Calculated properties

gaseous RhBr(CO)3, name: bromotricarbonylrhodium by ωB97M-V//ωB97X-D3(BJ) → Rh(4d) character of the hole left by vertical ionisation 82 %, Rh(5s) character of the hole left by vertical ionisation 12 %, rms radius of the hole orbital for vertical ionization 1.2 Å
silver in No. 225, Co substituting for Ag at the unstable stacking fault for 1/6[11-2] slip on (111) by PBEsol on r2SCAN geometries (remark: not checked against measurements) → E_seg at the site nearest the fault plane, negative for binding 0.049 eV, segregation energy at the lowest-energy site near the fault (negative = bound) 0.002 eV
HCHO(a) → CH2(a) + O(a) on IrAl(110)-Al/Ir by optB88-vdW//rev-vdW-DF2 (remark: not checked against measurements) → reaction energy for separately adsorbed reactants and products -0.39 eV
diamond cubic Si in Fd-3m, As on Si's site next to Zn on Si's site, charge 0, spin 1/2, about Cs symmetry, nucleus: Si with 4 Si at 2.36 to 2.37 Å, 3.83 Å from the atom with the most spin, mean of 2 alike by HSE06 (remark: the isotropic part lacks core polarization) → ²⁹Si isotropic hyperfine coupling constant -12.1 MHz, A_dip(²⁹Si) (A∥ = A_iso + 2A_dip) -4.59 MHz
wurtzite beryllium oxide, V_O, net charge -2 e by r²SCAN (remark: such values missed their lab check) → initial-state O 1s core-level shift (CLS) in binding energy vs. pristine bulk, mean over 2 atoms 2.6 Å from the defect centre -1.02 eV, mean initial-state O 1s binding energy shift from the pristine crystal for 2 atoms at 2.7 Å from the defect centre, 3rd highest in value of 3 inequivalent sets there -1.23 eV, initial-state O 1s core-level shift (ΔBE) from pristine bulk for one atom in the shell 2.7 Å from the defect center, ranked 2nd of the shell's 3 site classes by decreasing value -1.06 eV, initial-state ΔE_B(O 1s) w.r.t. perfect crystal (mean of 2 atoms at r = 2.7 Å from defect center, highest-valued of 3 site types at this r) -0.90 eV, initial-state O 1s core-level binding-energy shift relative to the perfect crystal (single atom 2.8 Å from the defect center, lower value of the 2 inequivalent sites at that distance) -1.53 eV, mean O 1s BE shift vs. defect-free bulk in the initial-state approximation (2 atoms 2.8 Å from the defect centre, higher-valued of 2 groups at this distance) -1.23 eV
clean RuAl(110) surface, N atom (bonded to 2 Ru and Al of the surface) of adsorbed atomic N, θ = 1.00 nm⁻² by r2SCAN ΔSCF on r2SCAN+rVV10 geometries (remark: not checked against measurements) → N 1s binding energy shift relative to N bonded to 3 H in gas-phase NH3, with the work function of the adsorbate-free surface added -3.88 eV, initial-state N 1s binding energy shift (vs. N bound to 3 H in gaseous NH3, work function of the adsorbate-free surface added) 2.10 eV, final-state (FS) term of the N 1s CLS (ref. N bound to 3 H in NH3 gas, adsorbate-free surface WF added) -5.98 eV
a single Cu adatom on Cu(100) with Ge in a quarter of its top layer by r2SCAN+rVV10 (remark: the added element's arrangement is assumed) → energy change on exchange with a surface atom -0.332 eV
bare W(110), reaction MoCp2H2 → MoH(C5H5)2* + H* (MoCp2H2 = bis(cyclopentadienyl)dihydridomolybdenum) at a full inhibitor layer of butanethiol (bound by BuSH → C4H9* + S* + ½ H2; 2.7 per nm²), less one molecule per cell,, 1.48 nm² cell, gas at 10 Pa by transition-state theory on rev-vdW-DF2//r2SCAN+rVV10 (remark: not checked against measurements; assumes that the H is carried off; its electronic state is in doubt; the inhibitors move aside, over an unknown barrier; with estimated vibrations) → common logarithm of the net per-site reaction rate in s⁻¹ at 150 °C, competition from other reactions ignored 4.2, common logarithm of the net per-site reaction rate in s⁻¹ at 250 °C, competition from other reactions ignored 4.2, common logarithm of the net per-site reaction rate in s⁻¹ at 350 °C, competition from other reactions ignored 4.1
vitreous AlN, reaction Al-N + H2 → Al-H + H-N of one molecule with one Al-N bond, for a single typical 1.97 Å bond, target Al 4-fold coordinated by N, leaving N 4-fold by Al at 89°, 107° and 112° to the bond by rev-vdW-DF2 on r2SCAN+rVV10 geometries (remark: barely checked against measurements; a learned potential made the glass; other bonds change too; probably about 0.2 eV too low, to judge by coupled cluster on molecules; the search is unsure in glasses with a metal; leaves out any barrier to the bond's final parting) → barrier height ΔE‡ relative to the infinitely separated molecule and glass 2.55 eV, activation energy relative to the molecule's lowest-energy state next to the bond 1.27 eV
SiCl4 adsorbed on bare TiN(100), coverage 0.86 per nm², reacted: split into SiCl3 (on Ti) and Cl (on Ti), 1 Si-Cl bond opened by rev-vdW-DF2 (remark: the same calculation in r2SCAN+rVV10 missed its lab check; other products may be lower) → reactive adsorption energy from the gas (negative if exothermic) -2.37 eV
molybdenum in No. 229, substrate-free layer, 0.16 nm thick, parallel to the (100) plane, 1-atom-thick layer by RPBE on rescaled r2SCAN geometries (remark: this method missed its lab check on elements' work functions; the relaxation wasn't fully converged) → work function Φ 4.10 eV
clean anatase TiO2(101) surface, ordered monolayer of the thiol C4H10S (R-SH → RS* + H*, R = butyl, H* on a surface anion) by r2SCAN+rVV10 on rev-vdW-DF2 geometries (remark: this kind of calculation missed its lab check; at one density or more, protons moved, so the layer isn't quite the equation's product) → coverage Γ of lowest E per molecule (tested at 2.58, 3.45 and 5.17) 2.58 molecules/nm²